Simulation summary

According to DD-PBE0 on HSE06 geometries, a nearest-neighbor B<sub>Ga</sub>–Mn<sub>Ga</sub> pair in Ga1 N1 (charge 0, spin 2, about C1 symmetry, nucleus: Mn with 4 N at 1.98 to 2.00 Å, part of the defect and with the most spin) has a Voronoi spin population of the atom of 3.794 electrons. At the PBEsol on HSE06 geometries level, an Au<sub>Si</sub> center in 4H-SiC (4H polytype, charge -2, spin 1/2, on the hexagonal site of Si, about Cs symmetry, nucleus: Si with 4 C at 1.82 to 1.90 Å, 3.1 Å from the atom with the most spin, mean of 4 alike) shows a Voronoi spin population of the atom of 0.005 electrons. At the DD-PBE0 on HSE06 geometries level, a nearest-neighbor Hf<sub>Al</sub>–Mg<sub>Al</sub> pair in theta-Al<sub>2</sub>O<sub>3</sub> (C2/m, monoclinic) (charge +1, spin 1/2, on the Al site with 6 O at a mean 1.93 Å and the Al site with 6 O at a mean 1.93 Å, about C1 symmetry, nucleus: Hf with 6 O at 1.96 to 2.16 Å, part of the defect, 4.69 Å from the atom with the most spin) (remark: HSE06, which gave the structure, may spread the hole too far) shows a Voronoi spin population of the atom of 0.000 electrons. At the PBEsol on HSE06 geometries level, Ca on Hf's site next to N on O's site in monoclinic HfO2 (P21/c) (charge -2, spin 1/2, on the O site with 4 Hf at a mean 2.20 Å, about C1 symmetry, nucleus: Hf with 6 O at 2.04 to 2.30 Å and 1 N at 2.14 Å, 2.14 Å from the atom with the most spin) shows a Voronoi spin population of the atom of -0.002 electrons. According to HSE, Si on Ga's site next to interstitial H in zinc-blende GaP (F-43m) (charge +1, spin 1/2, about C3v symmetry, nucleus: P with 1 Si at 2.24 Å and 3 Ga at 2.38 to 2.41 Å, 4.31 Å from the atom with the most spin, mean of 3 alike) (remark: this charge is never the stable one) has a Voronoi spin population of the atom of 0.024 electrons, an integrated p spin density inside the atomic PAW sphere of 0.005 electrons and an atomic d spin population ρ<sub>d</sub> (PAW sphere) of 0.004 electrons. According to DD-PBE0 on HSE06 geometries, a nearest-neighbor O<sub>P</sub>–H<sub>i</sub> pair in In1 P1 (charge +1, spin 1/2, about C3v symmetry, nucleus: P with 4 In at 2.55 to 2.59 Å, 4.11 Å from the atom with the most spin, mean of 6 alike) (remark: this charge is never the stable one) has a Voronoi spin population of the atom of 0.010 electrons. At the PBEsol on HSE06 geometries level, W on Zr's site in monoclinic ZrO2 (P21/c) (charge 0, spin 1, about C1 symmetry, nucleus: Zr with 7 O at 2.06 to 2.26 Å, 3.45 Å from the atom with the most spin) shows a Voronoi spin population of the atom of 0.013 electrons. According to PBEsol on HSE06 geometries, a Pt<sub>Hf</sub> center in ordered Hf<sub>0.5</sub>Zr<sub>0.5</sub>O<sub>2</sub> (Pc, monoclinic) (polar orthorhombic phase, Hf and Zr in alternate (001) planes, charge -3, spin 1/2, about C1 symmetry, nucleus: Zr with 7 O at 2.07 to 2.32 Å, 3.9 Å from the atom with the most spin) (remark: this charge is never the stable one) has a Voronoi spin population of the atom of 0.012 electrons. According to r2SCAN on HSE06 geometries, P on Ge's site next to a vacancy of Ge in diamond-cubic Ge (Fd-3m) (at the measured lattice, charge -2, spin 1/2, about Cs symmetry, nucleus: Ge with 4 Ge at 2.45 to 2.46 Å, 4.29 Å from the atom with the most spin, mean of 2 alike) (remark: probably depends on the cell's size; sensitive to the k-mesh) has a Voronoi spin population of the atom of 0.020 electrons. According to DD-PBE0 on HSE06 geometries, a nearest-neighbor C<sub>N</sub>–Y<sub>Al</sub> pair in Al1 N1 (charge 0, spin 1/2, about C3v symmetry, nucleus: Y with 4 N at 2.16 to 2.98 Å and 1 C at 2.22 Å, part of the defect, 2.22 Å from the atom with the most spin) has a Voronoi spin population of the atom of 0.105 electrons. According to PBEsol on HSE06 geometries, Mn on Ti's site in rutile TiO2 (P42/mnm) (charge -2, spin 5/2, about D2h symmetry, nucleus: Mn with 6 O at 2.07 to 2.11 Å, part of the defect and with the most spin) has a Voronoi spin population of the atom of 4.192 electrons. According to HSE, a S<sub>Si</sub> center in zinc-blende Si<sub>0.5</sub>Ge<sub>0.5</sub> (an ordered alloy, charge +1, spin 1/2, about Td symmetry, nucleus: Ge with 3 Si at 2.39 Å and 1 S at 2.51 Å, with the most spin, mean of 4 alike) has a Voronoi spin population of the atom of 0.121 electrons, a spin-up minus spin-down s occupation in the atom's PAW sphere of 0.006 electrons and an integrated p spin density inside the atomic PAW sphere of 0.057 electrons. According to DD-PBE0 on HSE06 geometries, a nearest-neighbor C<sub>N</sub>–N<sub>O</sub> pair in sinoite (Si<sub>2</sub>N<sub>2</sub>O) (charge +1, spin 1/2, about C1 symmetry, nucleus: Si with 4 N at 1.69 to 1.87 Å, 1.87 Å from the atom with the most spin) has a Voronoi spin population of the atom of 0.004 electrons. According to HSE, a Mn<sub>La</sub> center in hexagonal La<sub>2</sub>O<sub>3</sub> (charge 0, spin 2, about C1 symmetry, nucleus: La with 7 O at 2.35 to 2.73 Å, 3.38 Å from the atom with the most spin, mean of 2 alike) has a Voronoi spin population of the atom of 0.002 electrons and a f-orbital spin population in the atom's PAW sphere of 0.001 electrons. At the r2SCAN on HSE06 geometries level, a Ti<sub>C</sub> center in C (Fd-3m, cubic) (charge +1, spin 1/2, about C1 symmetry, nucleus: C with 4 C at 1.48 to 1.57 Å, 2.68 Å from the atom with the most spin) shows a Voronoi spin population of the atom of 0.004 electrons. According to PBEsol on HSE06 geometries, a nearest-neighbor Ga<sub>Si</sub>–Mn<sub>i</sub> pair in Si (charge +1, spin 5/2, about C3v symmetry, nucleus: Si with 4 Si at 2.35 to 2.36 Å, 4.48 Å from the atom with the most spin, mean of 6 alike) has a Voronoi spin population of the atom of 0.012 electrons. At the DD-PBE0 on HSE06 geometries level, a W<sub>i</sub> center in As1 Ga1 (charge +1, spin 1/2, about C3v symmetry, nucleus: W with 4 Ga at 2.57 to 2.74 Å and 6 As at 2.78 to 2.89 Å, part of the defect and with the most spin) shows a Voronoi spin population of the atom of 0.674 electrons. At the HSE level, a nearest-neighbor Al<sub>Y</sub>–Zr<sub>Y</sub> pair in cubic Y<sub>2</sub>O<sub>3</sub> (Ia-3, cubic) (charge 0, spin 1/2, on the Y site with 6 O at a mean 2.28 Å and the Y site with 6 O at a mean 2.28 Å, about C1 symmetry, nucleus: Y with 6 O at 2.26 to 2.34 Å, 3.85 Å from the atom with the most spin) shows a Voronoi spin population of the atom of 0.086 electrons, a spin-up minus spin-down s occupation in the atom's PAW sphere of 0.005 electrons, an integrated p spin density inside the atomic PAW sphere of 0.009 electrons, an atomic d spin population ρ<sub>d</sub> (PAW sphere) of 0.044 electrons and a f-orbital spin population in the atom's PAW sphere of 0.002 electrons. At the r2SCAN on HSE06 geometries level, a nearest-neighbor Va<sub>O</sub>–Va<sub>O</sub> pair in zircon-type ZrSiO<sub>4</sub> (charge +1, spin 1/2, about C2v symmetry, nucleus: O with 1 Si at 1.65 Å and 2 Zr at 2.12 to 2.25 Å, 3.85 Å from the atom with the most spin, mean of 2 alike) shows a Voronoi spin population of the atom of 0.031 electrons. At the PBEsol on HSE06 geometries level, a nearest-neighbor La<sub>Hf</sub>–Va<sub>O</sub> pair in zircon-type HfSiO<sub>4</sub> (charge +2, spin 1/2, about C1 symmetry, nucleus: Si with 4 O at 1.61 to 1.65 Å, 2.88 Å from the atom with the most spin) (remark: the defect's images may have set the spin's place) shows a Voronoi spin population of the atom of -0.001 electrons. At the HSE level, a Rh<sub>Sn</sub> center in rutile SnO<sub>2</sub> (P4<sub>2</sub>/mnm, tetragonal) (charge +1, spin 1, about D2h symmetry, nucleus: Sn with 6 O at 2.05 to 2.14 Å, 3.72 Å from the atom with the most spin, mean of 4 alike) shows a Voronoi spin population of the atom of 0.000 electrons, a spin-up minus spin-down s occupation in the atom's PAW sphere of -0.001 electrons, an integrated p spin density inside the atomic PAW sphere of -0.001 electrons and an atomic d spin population ρ<sub>d</sub> (PAW sphere) of 0.001 electrons.